First-principles data

Calculations on the reaction Ti(N(CH3)2)(NH3)(Cp)* → Ti(HN(CH3)2)(NH2)(Cp)* on N/Ti-terminated TiN(100) with r2SCAN+rVV10//rev-vdW-DF2 (remark: this method puts whole depositions too far uphill) yield a ΔE_rxn (species adsorbed separately) of 0.00 eV.
With rev-vdW-DF2, we obtain for the bond scission of adsorbed OBO that gives BO* and O* on iridium (111) (remark: not checked against measurements) a ΔE_rxn (species adsorbed separately) of 0.59 eV.
With r2SCAN+rVV10, we obtain for the reaction Si-H + HF → Si-F + H2 of one molecule with one Si-H bond in hydrogenated amorphous silicon carbonitride (SiCN:H) with 39% H (modelled as Si36N22C28H54) (mean over 3 typical bonds) (remark: this method missed its lab check on reaction energies; the glass is a bond-switching model) a reaction energy ΔE (from the isolated molecule and bare glass, byproduct released as gas, negative if favorable) of -1.54 eV.
Calculations on the reaction Ni(tmeda)Cl2* + Si(CH3)3* → Ni(tmeda)Cl* + SiCl(CH3)3* on Ni(111) (tmeda: tetramethylethylenediamine) with r2SCAN+rVV10//rev-vdW-DF2 (remark: this method puts whole depositions too far uphill) yield a ΔE_rxn (species adsorbed separately) of -0.17 eV.
With RPBE//rev-vdW-DF2, we obtain for the reaction SiClF3* → SiClF2* + F* on Si-terminated TaSi2(10-12) (remark: not checked against measurements) a ΔE_rxn (species adsorbed separately) of -0.10 eV.
Calculations on the reaction HCl* + O* → OH* + Cl* on Ni/Si-terminated NiSi(010) (axes b < a < c) with RPBE//rev-vdW-DF2 (remark: not checked against measurements) yield a ΔE_rxn (species adsorbed separately) of -1.06 eV.
Calculations on the reaction O-H* + Hf(NMe2)4 → O-Hf(NMe2)3* + HNMe2 (Hf(NMe2)4 = tetrakis(dimethylamido)hafnium) at a full inhibitor layer of dichlorodimethylsilane (bound by SiMe2Cl2 + H* → SiC2H6Cl* + HCl; 2.8 per nm²) on amorphous SiO2 with 4.1 OH per nm² (1.45 nm² cell) with ωB97M-V//r2SCAN+rVV10 (remark: not checked against measurements; one patch of a glass that a learned potential made; the slab has a lower form) yield an energy change of reaction from isolated reactants to adsorbed products of -1.70 eV and an overall reaction energy, separated reactants to separated products of -1.11 eV.
With r2SCAN+rVV10//rev-vdW-DF2, we obtain for the reaction Mo((CH3)3CN)* → Mo(CH3C(CH2)(CH3)N)* + H* on Si-terminated tetragonal MoSi2(112) (remark: this method puts whole depositions too far uphill) a ΔE_rxn (species adsorbed separately) of -0.06 eV.
Calculations on the reaction O-H* + Hf(NMe2)4 → O-Hf(NMe2)3* + HNMe2 (Hf(NMe2)4 = tetrakis(dimethylamido)hafnium) at a full inhibitor layer of trimethoxy(propyl)silane (bound by Si(nPr)(OMe)3 + H* → SiC5H13O2* + CH4O; 2.5 per nm²) on a-HfO₂ with a surface OH coverage of 6.7 per nm² (in-plane cell area 1.19 nm²) with r2SCAN+rVV10 (remark: not checked against measurements; one patch of a glass that a learned potential made) yield an energy change of reaction from isolated reactants to adsorbed products of 0.55 eV and an overall reaction energy, separated reactants to separated products of 0.44 eV.
Calculations on the reaction [CH3O3S]* + MoCl5 → Cl* + [CH3O3S]MoCl4 at a full inhibitor layer of methanesulfonic acid (bound by MeSO3H + NH2* → CH3SO3* + NH3; 3.4 per nm²), less one molecule per cell, on amorphous Si3N4 with 4.3 NH2 and 4.3 NH per nm² (1.16 nm² cell) with HSE06-D3(BJ)//r2SCAN+rVV10 (remark: not checked against measurements; its edge-sharing tetrahedra may be unusually reactive; its electronic state is in doubt; one patch of a glass that a learned potential made; the slab has a lower form) yield an energy change of reaction from isolated reactants to adsorbed products of -0.08 eV.
Calculations on the reaction Hf(NMe2)4 → C8H23HfN4* + H* (by C-H scission; Hf(NMe2)4 = tetrakis(dimethylamido)hafnium) at a full inhibitor layer of ethanol (bound by EtOH → C2H5O* + ½ H2; 5.9 per nm²) on pristine Mo(110) (in-plane cell area 1.54 nm²) with rev-vdW-DF2//r2SCAN+rVV10 (remark: not checked against measurements) yield an energy change of reaction from isolated reactants to adsorbed products of 0.47 eV.
With RPBE//rev-vdW-DF2, we obtain for transfer of the cyclo-C(CH₂)CHCHCHCH ligand from the Rh adatom of Rh(cyclo-C(CH₂)CHCHCHCH)* to the Rh(211) surface (remark: this method puts whole depositions too far uphill) a ΔE_rxn (species adsorbed separately) of 0.22 eV.
Calculations on the elementary step C₂H₂* → 2 CH* on TiSi(210) with Si termination (indexed with b < c < a) with r2SCAN+rVV10//rev-vdW-DF2 (remark: not checked against measurements) yield a ΔE_rxn (species adsorbed separately) of 0.38 eV.
With optB88-vdW//rev-vdW-DF2, we obtain for Al(CH₂CHCH₂)(CH₃)₂* dissociation into Al(CH₂CHCH₂)(CH₃)* and CH₃* on the Al/Co-terminated CoAl(110) surface (remark: this method puts whole depositions too far uphill; a bond is so stretched that an adsorbate may be little more than its pieces) a ΔE_rxn (species adsorbed separately) of -0.32 eV.
Calculations on the reaction O-H* + HfCl4 → O-HfCl3* + HCl at a full inhibitor layer of acetylacetone (enol) (bound by Hacac + OH* → C5H7O2* + H2O; 3.0 per nm²), less one molecule per cell, on hydroxylated monoclinic ZrO₂(-111) with 4.5 bridging OH nm⁻² (in-plane cell area 1.33 nm²) with optB88-vdW//r2SCAN+rVV10 (remark: not checked against measurements; the reference layer relaxed to a lower form) yield an overall reaction energy, separated reactants to separated products of -1.15 eV.
With r2SCAN+rVV10//rev-vdW-DF2, we obtain for the reaction Rh(acac)2* → Rh(acac)* + acac* on Al/Rh-terminated RhAl(110) (acac: acetylacetonate) (remark: this method puts whole depositions too far uphill) a ΔE_rxn (species adsorbed separately) of -0.23 eV.
Calculations on the reaction SiMe3(NMe2) → SiMe3* + NMe2* (with further changes of bonds; SiMe3(NMe2) = (dimethylamino)trimethylsilane) on (0001) surface of cobalt with all fcc hollow sites occupied by hydrogen atoms (in-plane cell area 0.84 nm²) with r2SCAN+rVV10 (remark: not checked against measurements; a product has no bond to the surface, and might desorb; other bonds change too) yield an energy change of reaction from isolated reactants to adsorbed products of 1.11 eV.
Calculations on the reaction Ti(CH3CH(CH2)CH3)F3* + H* → TiF3* + CH3CH(CH3)CH3* on Al-terminated γ-TiAl(110) with r2SCAN+rVV10//rev-vdW-DF2 (remark: this method puts whole depositions too far uphill; the energy of spin polarization is rev-vdW-DF2's; the slab's lower magnetic state isn't used) yield a ΔE_rxn (species adsorbed separately) of 0.63 eV.
Calculations on the reaction H* + H* → H2(g) (recombinative desorption) at the two atoms of one dimer (Si-H and Si-H) on otherwise clean silicon(001)-2×1 with one tin atom in the nearest like top site not bonded to the site (in-plane supercell area 2.36 nm²) with HSE06-D3(BJ)//r2SCAN+rVV10 (remark: not checked against measurements) yield a reaction energy to the separated products of 1.98 eV, an E_rxn, adsorbed final state, no desorption of 1.88 eV and an energy of desorption of the gaseous product of 0.10 eV.
Calculations on the reaction PH2* → PH* + H* (decomposition of an adsorbed fragment; the group's H moves to a surface Ge atom that is three or more bonds from its site, and its P atom bonds to a surface Sn atom that is bonded to its site) at the two atoms of one dimer (Ge-PH2 and Sn-H) on otherwise clean Ge(001)-2×1 (2.56 nm² cell) with RPBE//r2SCAN+rVV10 (remark: not checked against measurements) yield a ΔE_rxn of 0.19 eV.
With r2SCAN+rVV10, we obtain for the reaction [C4H9O3P]H* + MoO2Cl2 → [C4H9O3P]MoO2Cl* + HCl at a full inhibitor layer of butylphosphonic acid (bound by BuPO3H2 + OH* → PC4H10O3* + H2O; 3.4 per nm²), less one molecule per cell, on amorphous MoO3 with 4.1 OH per nm² (a model of molybdenum's native oxide) (1.46 nm² cell) (remark: not checked against measurements; one patch of a glass that a learned potential made; the reference layer relaxed to a lower form) an energy change of reaction from isolated reactants to adsorbed products of -0.51 eV.
With RPBE//rev-vdW-DF2, we obtain for the RuH₂(PF₃)₄_ads → RuH(PF₃)₄_ads + H_ads step on the Ru/Si-terminated surface of CsCl-type RuSi(110) (remark: this method puts whole depositions too far uphill) a ΔE_rxn (species adsorbed separately) of -0.06 eV.
With r2SCAN+rVV10, we obtain for the reaction O-AlMe(OiPr)* + O3 → O-Al(OiPr)(OOOMe)* (oxidant's insertion; following O-H* + AlMe2(OiPr) → O-AlMe(OiPr)* + CH4; the grafted Al is bonded to one O and one OH of the surface) on hydroxylated α-Al₂O₃(0001) with 15.3 bridging OH/nm² (in-plane supercell area 1.37 nm²) (remark: not checked against measurements) an energy change on going from the separated reactants to the product of -3.65 eV and a reaction energy relative to the separated reactants, product at the best site found of -3.71 eV.
With RPBE//rev-vdW-DF2, we obtain for the reaction SiH* → H* + Si* on Si-terminated ZrSi2(021) (axes c < a < b) (remark: not checked against measurements) a ΔE_rxn (species adsorbed separately) of -0.18 eV.
With r2SCAN+rVV10//rev-vdW-DF2, we obtain for the reaction SiH2CH3* → SiHCH3* + H* on Si-terminated C49-TiSi2(021) (axes a < c < b) (remark: not checked against measurements) a ΔE_rxn (species adsorbed separately) of -0.20 eV.
Calculations on the reaction TiCl* + H* → Ti* + HCl* on Al-terminated Al3Ti(110) with rev-vdW-DF2 (remark: this method puts whole depositions too far uphill) yield a ΔE_rxn (species adsorbed separately) of 2.24 eV.
Calculations on the reaction SiCl3N(C(CH3)(NCH(CH3)2))(CH(CH3)2)* → SiCl2N(C(CH3)(NCH(CH3)2))(CH(CH3)2)* + Cl* on Si-terminated CoSi2(111) with optB88-vdW//rev-vdW-DF2 (remark: not checked against measurements; a lower, chelated state may have been missed) yield a ΔE_rxn (species adsorbed separately) of -1.37 eV.
With optB88-vdW//rev-vdW-DF2, we obtain for the reaction of adsorbed Ru(CH₂CHCH₂) with adsorbed O to give adsorbed Ru and adsorbed CH₂CHCH₂O on the (0001) surface of ruthenium (remark: this method puts whole depositions too far uphill) a ΔE_rxn (species adsorbed separately) of 1.00 eV.
Calculations on the bond scission of adsorbed CH₃CH₂OH that gives CH₃CHOH* and H* on copper (111) with r2SCAN+rVV10//rev-vdW-DF2 (remark: not checked against measurements) yield a ΔE_rxn (species adsorbed separately) of 0.78 eV.
With r2SCAN+rVV10//rev-vdW-DF2, we obtain for the reaction RhCp(CO)2* + H* → Rh(CO)2* + CpH* on Si-terminated MnP-type RhSi(011) (axes b < a < c) (remark: this method puts whole depositions too far uphill) a ΔE_rxn (species adsorbed separately) of -1.47 eV.
With r2SCAN+rVV10//rev-vdW-DF2, we obtain for CH₃CH₂CH₂(a) → CH₃CHCH₂(a) + H(a) on the Si-terminated (111) face of NiSi₂ (remark: not checked against measurements) a ΔE_rxn (species adsorbed separately) of 0.50 eV.
Calculations on the etch step (*Si)2(*SiH)GeF + HF(g) + H2O(g) → (*Si)(*SiH)GeF2 + *SiH + H2O(g) (HF breaking the Ge-Si back bond, with H2O as the proton's relay) on Si₀.₅Ge₀.₅(100)(2×1) with one H per dimer atom (reactant-state bonds at one Ge centre: r(Ge–F) = 1.76 Å, r(Ge–Si) = 2.40/2.41/2.45 Å, cell area = 1.22 nm²) with r2SCAN+rVV10 (remark: not checked against measurements; one random arrangement of the alloy; other bonds change too) yield an overall reaction energy, separated reactants to separated products of -0.15 eV, an energy of the adsorbed products relative to the separated reactants, before desorption of -0.53 eV and a ΔE_des of the gaseous product of 0.38 eV.